Computed values

r2SCAN meta-GGA predicts that ZrNbO4 (C2/m) has a Zr 4d PDOS per atom integrated over occupied states of 1.8, an occupied Zr 4d band center relative to the valence band maximum of -5.68 eV, a Nb 4d PDOS per atom integrated over occupied states of 2.8, an occupied Nb 4d band center relative to the valence band maximum of -4.86 eV, an O 2p PDOS per atom integrated over occupied states of 4.9 and an occupied O 2p band center relative to the valence band maximum of -5.03 eV.

r2SCAN+U predicts that YFeSbO6 (P312, No. 149) has an Y 4d PDOS per atom integrated over occupied states of 1.0, an occupied Y 4d band center relative to the valence band maximum of -3.20 eV, a Fe 3d PDOS per atom integrated over occupied states of 5.6, an occupied Fe 3d band center relative to the valence band maximum of -5.82 eV, a Sb 5s PDOS per atom integrated over occupied states of 0.7 and an occupied Sb 5s band center relative to the valence band maximum of -7.95 eV.

r2SCAN meta-GGA predicts that cubic double perovskite Sr2InSbO6 has a Sb 5p PDOS per atom integrated over occupied states of 1.0, an occupied Sb 5p band center relative to the valence band maximum of -4.42 eV, an O 2p PDOS per atom integrated over occupied states of 5.2 and an occupied O 2p band center relative to the valence band maximum of -1.89 eV.

r2SCAN meta-GGA predicts that wurtz-stannite Cu2MnSiSe4 has a Cu 3d PDOS per atom integrated over occupied states of 9.8, an occupied Cu 3d band center relative to the valence band maximum of -1.76 eV, a Mn 3d PDOS per atom integrated over occupied states of 5.3, an occupied Mn 3d band center relative to the valence band maximum of -3.42 eV, a Si 3p PDOS per atom integrated over occupied states of 2.3 and a Se 4p PDOS per atom integrated over occupied states of 4.8.

r2SCAN meta-GGA predicts that CaCo6As4 (P-6m2, No. 187) has a Co 3d PDOS per atom integrated over occupied states of 8.0, a DOS-weighted average of E − EF over occupied Co 3d states of -1.96 eV, an As 4s PDOS per atom integrated over occupied states of 1.6, a DOS-weighted average of E − EF over occupied As 4s states of -12.34 eV, an As 4p PDOS per atom integrated over occupied states of 3.8 and a DOS-weighted average of E − EF over occupied As 4p states of -4.76 eV.

r2SCAN meta-GGA gives HgAuO2 (P-1) a Hg 5d PDOS per atom integrated over occupied states of 9.8, an occupied Hg 5d band center relative to the valence band maximum of -5.89 eV, an Au 5d PDOS per atom integrated over occupied states of 9.1, an occupied Au 5d band center relative to the valence band maximum of -3.43 eV, an O 2p PDOS per atom integrated over occupied states of 5.0 and an occupied O 2p band center relative to the valence band maximum of -3.61 eV.

r2SCAN meta-GGA predicts that Nd2AlO3N (I4mm, No. 107) has a N 2p PDOS per atom integrated over occupied states of 4.2 and an occupied N 2p band center relative to the valence band maximum of -1.18 eV.

r2SCAN+U+rVV10 predicts that K2AgMoBr6 (R-3m, No. 166) has a Br 4p PDOS per atom integrated over occupied states of 5.5 and an occupied Br 4p band center relative to the valence band maximum of -2.11 eV.

r2SCAN meta-GGA predicts that TiAgAl6 (P-6m2, No. 187) has a Ti 3d PDOS per atom integrated over occupied states of 3.2, a DOS-weighted average of E − EF over occupied Ti 3d states of -1.43 eV, an Ag 4d PDOS per atom integrated over occupied states of 9.7, a DOS-weighted average of E − EF over occupied Ag 4d states of -6.00 eV, an Al 3p PDOS per atom integrated over occupied states of 2.2 and a DOS-weighted average of E − EF over occupied Al 3p states of -4.07 eV.

r2SCAN+rVV10 gives La4SBr5 (C2/m, No. 12) a La 5d PDOS per atom integrated over occupied states of 2.1, a DOS-weighted average of E − EF over occupied La 5d states of -3.15 eV, a La 4f PDOS per atom integrated over occupied states of 0.2, a DOS-weighted average of E − EF over occupied La 4f states of -2.75 eV, a S 3p PDOS per atom integrated over occupied states of 4.2 and a DOS-weighted average of E − EF over occupied S 3p states of -4.98 eV.

r2SCAN meta-GGA predicts that Li6GeO4Br2 (F-43m, No. 216) has a Ge 4s PDOS per atom integrated over occupied states of 0.5, an occupied Ge 4s band center relative to the valence band maximum of -5.92 eV, a Ge 4p PDOS per atom integrated over occupied states of 1.0, an occupied Ge 4p band center relative to the valence band maximum of -3.16 eV, an O 2p PDOS per atom integrated over occupied states of 5.3 and an occupied O 2p band center relative to the valence band maximum of -1.42 eV.

r2SCAN+U gives K2UTaO6 (Fm-3m, No. 225) a K 3p PDOS per atom integrated over occupied states of 6.0, an occupied K 3p band center relative to the valence band maximum of -12.32 eV, a U 6d PDOS per atom integrated over occupied states of 1.6, an occupied U 6d band center relative to the valence band maximum of -3.67 eV, a U 5f PDOS per atom integrated over occupied states of 2.5 and an occupied U 5f band center relative to the valence band maximum of -1.51 eV.

r2SCAN+rVV10 predicts that BaAg2Te2 (P-1) has an Ag 4d PDOS per atom integrated over occupied states of 9.9, an occupied Ag 4d band center relative to the valence band maximum of -4.13 eV, a Ba 5p PDOS per atom integrated over occupied states of 6.0, an occupied Ba 5p band center relative to the valence band maximum of -13.60 eV, a Te 5s PDOS per atom integrated over occupied states of 1.8 and an occupied Te 5s band center relative to the valence band maximum of -10.96 eV.

r2SCAN+rVV10 predicts that LiCaI3 (P2_1/m, No. 11) has an I 5p PDOS per atom integrated over occupied states of 5.7 and an occupied I 5p band center relative to the valence band maximum of -1.28 eV.

r2SCAN+rVV10 predicts that CaLa3Y2Te6 (C2/m, No. 12) has a Te 5p PDOS per atom integrated over occupied states of 4.6 and a DOS-weighted average of E − EF over occupied Te 5p states of -4.19 eV.

r2SCAN meta-GGA gives PtCu4 (I4/m) a Pt 5d PDOS per atom integrated over occupied states of 9.3, a DOS-weighted average of E − EF over occupied Pt 5d states of -3.32 eV, a Cu 3d PDOS per atom integrated over occupied states of 9.8 and a DOS-weighted average of E − EF over occupied Cu 3d states of -2.78 eV.